Simulation summary

Crystal  System  Method  Remark  Angle of emergence of the backscattered H from the normal [°]  Scattering angle of reflected H relative to the incident direction [°]
Si0.5Ge0.5(100)-p(2×2) (clean, buckled dimers)  one impact of a neutral 5 eV H atom, perpendicular impact, aimed 0.80 Å laterally from a surface Ge atom at the very top and 1.81 Å from a deeper Ge atom 1.5 Å beneath the top, 0 K slab  r²SCAN molecular dynamics  not checked against measurements; one trajectory, not a mean  67  113